DFT results

CsRbNa4Ag6P4 [P2/m] by DFT-r2SCAN => average distance from Rb to its 18 nearest neighbors 3.682 Å, average distance from Cs to its 18 nearest neighbors 3.702 Å